Calculated properties

Pa(SO₄)₂Cl in P3̄m1; HSE06; calculated least direct gap 3.36 eV; calculated band gap with spin-orbit coupling 3.02 eV; calculated least direct gap with spin-orbit coupling 3.15 eV
Gd₂Si₂O₇ in C2/m; r²SCAN; distance to the next valence band of its spin 0.09 eV
LaAu₅Ga₂ in Immm; r²SCAN; density 13.1 g/cm³
Sc₃HfIr₂ in Pmc2₁; r²SCAN; states at the Fermi level 0.94 per eV per atom